When the reaction Ge2H6(g) → GeH3* + GeH3* (dissociative adsorption) at the two atoms of one dimer (bare Si and bare Si) on otherwise Br-covered Si(001)-2×1 (2.36 nm² cell) is calculated with HSE06-D3(BJ)//r2SCAN+rVV10 (remark: r2SCAN+rVV10 missed its lab check on barriers; a lower path may exist), the transition-state energy relative to the adsorbed state is 0.55 eV, the ETS − E(separated reactants) is -0.40 eV, the reverse reaction barrier is 2.36 eV and the max(Ej − Ei) over all states i and later states j of the reaction path is 0.55 eV.
When the etch step (*O)SiCl3 + HF(g) → *OH + SiCl3F(g) (HF breaking the last Si-O back bond; once the site has reacted with 2 HCl) on OH-functionalized amorphous SiO₂ at 4.1 OH/nm² (central Si with r(Si–O) = 1.61 Å and r(Si–Cl) = 2.01, 2.03, 2.04 Å before reaction, scissile bond 1.61 Å, A_cell = 1.45 nm²) is calculated with r2SCAN+rVV10 (remark: this method missed its lab check on barriers; one patch of a glass that a learned potential made; one site of one small amorphous model; the surface is metastable, as it has a lower form), the intrinsic activation barrier (referenced to the adsorbed reactants) is 1.35 eV, the energy of the transition state with respect to the infinitely separated reactants is 0.70 eV and the transition-state energy relative to the adsorbed products is 1.13 eV.
When the etch step H2O2(g) → H2O (near the surface, with no covalent bond to it) + O (on its neighbour Si and a further Si), with the surface's Si-Si parted (the first reaction of H2O2 near the Ge-Si back bond of (*Si)2(*SiH)GeH) on Si₀.₅Ge₀.₅(100)(2×1) with one H per dimer atom (at a site where one Si atom starts bonded to Si at 2.35, Ge at 2.38, Ge at 2.40, Ge at 2.41 Å, 1.22 nm² cell) is calculated with r2SCAN+rVV10 (remark: this method missed its lab check on barriers; another bond may react more easily; one random arrangement of the alloy), the ΔE‡ relative to the adsorbed state is 0.59 eV, the ETS − E_separated reactants is 0.29 eV, the Ea,rev is 5.38 eV and the largest cumulative energy rise between any state and a later one on the reaction pathway is 0.59 eV.
When the reaction CHO2* + H* → H2 + CO2* at a full inhibitor layer of HCOOH (bound by HCOOH + NH2* → CHO2* + NH3; 4.3 per nm²) on a-Si₃N₄ with an areal density of 4.3 per nm² for NH₂ and 4.3 per nm² for NH (lateral cell area: 1.16 nm²) is calculated with r2SCAN+rVV10 (remark: this method missed its lab check on layers' densities and losses; its edge-sharing tetrahedra may be unusually reactive; one patch of a glass that a learned potential made; the slab has a lower form), the activation barrier is 3.67 eV and the overall reaction energy to the desorbed, non-interacting products is 2.01 eV.